DFT-PBEsol gives a single cobalt atom supported on bare m-HfO2(-111) (adsorbed without reacting with the surface) (remark: the same calculation in r2SCAN+rVV10 missed its lab check; rests on an intact structure that is metastable against reacting with the surface) a binding energy against the free atom (positive if bound) of 2.11 eV. r2SCAN+rVV10 predicts that a single Au adatom on uncoated ZrN(100) (adsorbed without reacting with the surface) (remark: this method missed its lab check) has a binding energy against the free atom (positive if bound) of 3.52 eV. r2SCAN+rVV10 gives a single Pt adatom on monolayer h-BN (adsorbed without reacting with the surface) (remark: this method missed its lab check) a binding energy against the free atom (positive if bound) of 1.71 eV. rev-vdW-DF2 predicts that a single Ti adatom on uncoated MgO(100) (adsorbed without reacting with the surface) (remark: the same calculation in r2SCAN+rVV10 missed its lab check) has a binding energy against the free atom (positive if bound) of 1.78 eV. DFT-PBEsol predicts that one adsorbed molybdenum atom on a dimerized Si(100)-(2×1) surface whose dimer atoms each carry a single fluorine atom (surface reactions not excluded) (remark: the same calculation in r2SCAN+rVV10 missed its lab check; an atom lies within the surface; it reacts with the surface, and a lower structure may well be missing) has a binding energy against the free atom (positive if bound) of 4.39 eV. RPBE gives a single silver atom on the (110) face of tungsten (adsorbed without reacting with the surface) (remark: the same calculation in r2SCAN+rVV10 missed its lab check) a binding energy against the free atom (positive if bound) of 2.31 eV. RPBE gives an isolated Ta adatom on O-terminated TiN(111) (a full O monolayer in place of the next N layer) (adsorbed without reacting with the surface) (remark: the same calculation in r2SCAN+rVV10 missed its lab check; an idealized termination) a binding energy against the free atom (positive if bound) of 5.28 eV. DFT-PBEsol gives a single Ti adatom on a free monolayer of MoS2, with one top S in 16 missing (unreacted with the surface) (remark: the same calculation in r2SCAN+rVV10 missed its lab check) a binding energy against the free atom (positive if bound) of 5.94 eV. r2SCAN+rVV10 gives a single Rh adatom on bare bixbyite In2O3(111) (surface reactions not excluded) (remark: this method missed its lab check; it reacts with the surface, and a lower structure may well be missing) a binding energy against the free atom (positive if bound) of 2.93 eV. DFT-PBEsol predicts that a single gold atom on the (0001) face of ruthenium (adsorbed without reacting with the surface) (remark: the same calculation in r2SCAN+rVV10 missed its lab check) has a binding energy against the free atom (positive if bound) of 3.68 eV. r2SCAN+rVV10 predicts that an isolated W adatom on a 1T-HfS2 monolayer (adsorbed without reacting with the surface) (remark: this method missed its lab check) has a binding energy against the free atom (positive if bound) of 4.34 eV. DFT-PBEsol gives a single Ru adatom on uncoated GaN(10-10) (adsorbed without reacting with the surface) (remark: the same calculation in r2SCAN+rVV10 missed its lab check) a binding energy against the free atom (positive if bound) of 3.66 eV. DFT-PBEsol gives a single W adatom on α-cristobalite SiO2(101) with 4.9 NH2 per nm² (adsorbed without reacting with the surface) (remark: the same calculation in r2SCAN+rVV10 missed its lab check; may include a change of the surface itself; rests on an intact structure that is metastable against reacting with the surface; the surface is metastable, as it has a lower form) a binding energy against the free atom (positive if bound) of 1.27 eV. RPBE gives a single W adatom on bare WC(0001), ending in W (adsorbed without reacting with the surface) (remark: the same calculation in r2SCAN+rVV10 missed its lab check) a binding energy against the free atom (positive if bound) of 5.65 eV. HSE06+D3(BJ)//r2SCAN+rVV10 gives a single W adatom on Si0.5Ge0.5(100)-(2×1), with one H on each dimer atom (surface reactions not excluded) (remark: the same calculation in r2SCAN+rVV10 missed its lab check; it reacts with the surface, and a lower structure may well be missing) a binding energy against the free atom (positive if bound) of 4.01 eV. HSE06+D3(BJ)//r2SCAN+rVV10 gives an isolated Mo adatom on a 1T-PtSe2 monolayer (adsorbed without reacting with the surface) (remark: the same calculation in r2SCAN+rVV10 missed its lab check; rests on an intact structure that is metastable against reacting with the surface; the program warned about an electronic state) a binding energy against the free atom (positive if bound) of 1.71 eV. RPBE predicts that a single Pt adatom on uncoated TaC(100) (adsorbed without reacting with the surface) (remark: the same calculation in r2SCAN+rVV10 missed its lab check) has a binding energy against the free atom (positive if bound) of 4.15 eV. DFT-PBEsol predicts that a single W adatom on fluorinated α-Al2O3(0001), with 15.3 bridging F per nm² (adsorbed without reacting with the surface) (remark: the same calculation in r2SCAN+rVV10 missed its lab check) has a binding energy against the free atom (positive if bound) of 0.01 eV. DFT-PBEsol predicts that a single copper atom supported on bare m-ZrO2(-111) (adsorbed without reacting with the surface) (remark: the same calculation in r2SCAN+rVV10 missed its lab check) has a binding energy against the free atom (positive if bound) of 1.44 eV. rev-vdW-DF2 predicts that a single Ag adatom on monolayer WS2 (adsorbed without reacting with the surface) (remark: the same calculation in r2SCAN+rVV10 missed its lab check) has a binding energy against the free atom (positive if bound) of 0.58 eV. DFT-PBEsol gives a single Ti adatom on bare cubic TaN(100), distorted (unreacted with the surface) (remark: the same calculation in r2SCAN+rVV10 missed its lab check; a soft, vacancy-free slab, unlike the real crystal) a binding energy against the free atom (positive if bound) of 4.27 eV. DFT-PBEsol gives a single Pt adatom on bare wurtzite ZnO(10-10) (adsorbed without reacting with the surface) (remark: the same calculation in r2SCAN+rVV10 missed its lab check; the program warned about an electronic state) a binding energy against the free atom (positive if bound) of 3.16 eV. DFT-PBEsol gives a single Sb adatom on monolayer WSe2 (unreacted with the surface) (remark: the same calculation in r2SCAN+rVV10 missed its lab check) a binding energy against the free atom (positive if bound) of 0.24 eV. r2SCAN+rVV10 predicts that a single Cu adatom on β-Si3N4(0001) with 6.0 Si-H and 6.0 NH per nm² (adsorbed without reacting with the surface) (remark: this method missed its lab check) has a binding energy against the free atom (positive if bound) of 0.89 eV. RPBE predicts that a single Cu adatom on uncoated NiAl(110) (adsorbed without reacting with the surface) (remark: the same calculation in r2SCAN+rVV10 missed its lab check) has a binding energy against the free atom (positive if bound) of 2.59 eV. r2SCAN+rVV10 gives a single Au atom adsorbed on graphene (adsorbed without reacting with the surface) (remark: this method missed its lab check) a binding energy against the free atom (positive if bound) of 0.50 eV. r2SCAN+rVV10 gives a single Rh adatom on bare rutile TiO2(110) (adsorbed without reacting with the surface) (remark: this method missed its lab check; depends on the slab's thickness) a binding energy against the free atom (positive if bound) of 2.65 eV. HSE06+D3(BJ)//r2SCAN+rVV10 gives a single Mo adatom on 4H-SiC(0001), with one H on each top Si atom (including any reaction with the surface) (remark: the same calculation in r2SCAN+rVV10 missed its lab check; it reacts with the surface, and a lower structure may well be missing; the program warned about an electronic state) a binding energy against the free atom (positive if bound) of 1.51 eV. DFT-PBEsol predicts that an isolated Ir adatom on O-covered Mo(110) (0.5 ML O in threefold hollows, 2×1 structure) (surface reactions not excluded) (remark: the same calculation in r2SCAN+rVV10 missed its lab check; it reacts with the surface, and a lower structure may well be missing) has a binding energy against the free atom (positive if bound) of 6.63 eV. DFT-PBEsol gives a single Au adatom on Cu(111) (unreacted with the surface) (remark: the same calculation in r2SCAN+rVV10 missed its lab check) a binding energy against the free atom (positive if bound) of 3.32 eV. HSE06+D3(BJ)//r2SCAN+rVV10 gives a single Pd adatom on bare AlN(10-10) (unreacted with the surface) (remark: the same calculation in r2SCAN+rVV10 missed its lab check) a binding energy against the free atom (positive if bound) of 2.73 eV. RPBE gives a single Ir adatom on bare C54-TiSi2(001) (surface reactions not excluded) (remark: the same calculation in r2SCAN+rVV10 missed its lab check; may include a change of the surface itself; it reacts with the surface, and a lower structure may well be missing; the thin slab distorts; the surface is metastable, as it has a lower form) a binding energy against the free atom (positive if bound) of 7.54 eV.